Simulation summary

| compound | theory | remark | result |
|---|---|---|---|
| glassy GeO2-BaO (41 mol% BaO, balance GeO2) | r2SCAN with HSE06's shift | a learned potential made the glass | calculated optical gap E_opt from Tauc extrapolation 4.69 eV; refractive index n at λ = 633 nm 1.764 |
| glassy Si0.64N0.36 (mass density 2.684 g cm⁻³) | r2SCAN+rVV10 | a learned potential made the glass | tensile modulus 174 GPa; average CN 3.62; bond length (mean) 1.999 angstrom; energy of formation -0.513 eV atom⁻¹; hydrostatic stress (compression positive) -1.1 GPa |
| glassy Al2O3-HfO2 (43.8 mol% HfO2, balance Al2O3) | r2SCAN | a learned potential made the glass | ε_s 11.4 |
| amorphous Co83Hf12B5 | r2SCAN | a learned potential made the glass | mass per unit volume 9.943 g/cc; average CN 12.2; bond length (mean) 2.554 angstrom; energy of formation 0.00131 eV atom⁻¹ |
| glassy Si0.74Mg0.18B0.08O1.41N0.25 | r2SCAN with HSE06's shift | a learned potential made the glass | calculated optical gap E_opt from Tauc extrapolation 5.98 eV; refractive index n at λ = 633 nm 1.606 |
| glassy Al2O3-Ta2O5-SiO2 (33.9 mol% Ta2O5 and 16.5 mol% SiO2, balance Al2O3) | r2SCAN | a learned potential made the glass | ΔE_f -3.028 eV atom⁻¹ |
| glassy Se69As31 | r2SCAN+rVV10 | a learned potential made the glass | mass per unit volume 4.392 g/cc; tensile modulus 14.9 GPa; average CN 2.32; bond length (mean) 2.414 angstrom; energy of formation -0.00563 eV atom⁻¹ |
| amorphous Hf73Si27 oxide | r2SCAN | a learned potential made the glass | ε_s 14.1 |
| glassy Al2O3-TiO2-ZrO2 (21.5 mol% TiO2 and 13.2 mol% ZrO2, balance Al2O3) | r2SCAN+rVV10 | a learned potential made the glass | mass per unit volume 3.489 g/cc; tensile modulus 157 GPa; mean coordination of the cations 4.88; bond length (mean) 1.862 angstrom; energy of formation -3.27 eV atom⁻¹ |
| glassy Al2O3-SiO2 (37 mol% Al2O3, balance SiO2) | r2SCAN with HSE06's shift | a learned potential made the glass | calculated optical gap E_opt from Tauc extrapolation 6.29 eV; refractive index n at λ = 633 nm 1.581 |
| glassy TiO2-BaO (49 mol% BaO, balance TiO2) | r2SCAN with HSE06's shift | a learned potential made the glass | calculated optical gap E_opt from Tauc extrapolation 4.74 eV; refractive index n at λ = 633 nm 1.972 |
| glassy Si0.72Ta0.28O1.07N0.71 | HSE06 | a learned potential made the glass | calculated energy gap including band tails 3.00 eV |
| glassy S39Si35Ge26 | r2SCAN+rVV10 | a learned potential made the glass | mass per unit volume 2.867 g/cc; tensile modulus 47.6 GPa; average CN 3.21; bond length (mean) 2.302 angstrom; energy of formation -0.213 eV atom⁻¹ |
| glassy Al2O3-HfO2-MgO (29.8 mol% MgO and 24.2 mol% Al2O3, balance HfO2) | r2SCAN with HSE06's shift | a learned potential made the glass | calculated optical gap E_opt from Tauc extrapolation 5.66 eV; refractive index n at λ = 633 nm 1.870 |
| glassy HfO2-Al2O3-Ta2O5 (23.9 mol% Al2O3 and 21 mol% Ta2O5, balance HfO2) | r2SCAN with HSE06's shift | a learned potential made the glass | calculated optical gap E_opt from Tauc extrapolation 4.99 eV; refractive index n at λ = 633 nm 1.999 |
| amorphous Ge51Nb30Si19 oxide | r2SCAN+rVV10 | a learned potential made the glass | mass per unit volume 3.568 g/cc; tensile modulus 56.8 GPa; mean coordination of the cations 4.44; bond length (mean) 1.794 angstrom; energy of formation -2.31 eV atom⁻¹ |
| amorphous Ti74Si26 oxide | r2SCAN with HSE06's shift | a learned potential made the glass | calculated optical gap E_opt from Tauc extrapolation 4.31 eV; refractive index n at λ = 633 nm 2.089 |
| glassy Sn0.1Se0.9 | r2SCAN | a learned potential made the glass | ε_s 9.77 |
| glassy La0.59Si0.36Al0.05O1.2N0.32 | r2SCAN+rVV10 | a learned potential made the glass | mass per unit volume 5.149 g/cc; tensile modulus 81.7 GPa; mean coordination of the cations 5.66; bond length (mean) 2.277 angstrom; energy of formation -3.05 eV atom⁻¹ |
| melt-quenched amorphous Fe77B23 | r2SCAN | a learned potential made the glass | mass per unit volume 7.304 g/cc; average CN 12.1; bond length (mean) 2.453 angstrom; energy of formation 0.0160 eV atom⁻¹ |
| glassy Zr57B33P10 | r2SCAN | a learned potential made the glass | mass per unit volume 5.905 g/cc; average CN 10.8; bond length (mean) 2.827 angstrom; energy of formation -0.554 eV atom⁻¹ |
| glassy In2O3-ZnO-SnO2-WO3 (36.4 mol% ZnO, 15.4 mol% SnO2 and 8.4 mol% WO3, balance In2O3) | r2SCAN with HSE06's shift | a learned potential made the glass | calculated optical gap E_opt from Tauc extrapolation 2.39 eV; refractive index n at λ = 633 nm 2.108 |
| glassy GeO2/P2O5-doped SiO2 (12.5 mol% GeO2 and 4.2 mol% P2O5) | r2SCAN with HSE06's shift | a learned potential made the glass | calculated optical gap E_opt from Tauc extrapolation 5.71 eV; refractive index n at λ = 633 nm 1.477 |
| glassy SiO2-Al2O3-La2O3-TiO2 (19 mol% Al2O3, 7.6 mol% La2O3 and 6.3 mol% TiO2, balance SiO2) | r2SCAN | a learned potential made the glass | ε_s 7.61 |
| glassy HfO2-TiO2-Y2O3 (33.1 mol% TiO2 and 10.5 mol% Y2O3, balance HfO2) | r2SCAN with HSE06's shift | a learned potential made the glass | calculated optical gap E_opt from Tauc extrapolation 4.53 eV; refractive index n at λ = 633 nm 2.145 |
| amorphous Sn65In29W6 oxide | r2SCAN | a learned potential made the glass | ε_s 17.4 |
| glassy HfO2-SiO2-Al2O3 (36 mol% SiO2 and 5.8 mol% Al2O3, balance HfO2) | r2SCAN with HSE06's shift | a learned potential made the glass | calculated optical gap E_opt from Tauc extrapolation 5.91 eV; refractive index n at λ = 633 nm 1.832 |
| amorphous Si29S71 | r2SCAN with HSE06's shift | a learned potential made the glass | refractive index n at λ = 1550 nm 1.824 |
| glassy Si0.62Mg0.17Y0.11Al0.1O0.59N0.75 | r2SCAN with HSE06's shift | a learned potential made the glass | calculated optical gap E_opt from Tauc extrapolation 4.89 eV; refractive index n at λ = 633 nm 1.878 |
| glassy BaO-doped SiO2 (14 mol% BaO) | r2SCAN | a learned potential made the glass | ε_s 5.67 |
| glassy Ge39Se38Te23 | r2SCAN | a learned potential made the glass | ε_s 16.5 |
| amorphous Si64Al16B10Ca10 oxynitride with 28% N | r2SCAN with HSE06's shift | a learned potential made the glass | calculated optical gap E_opt from Tauc extrapolation 5.66 eV; refractive index n at λ = 633 nm 1.698 |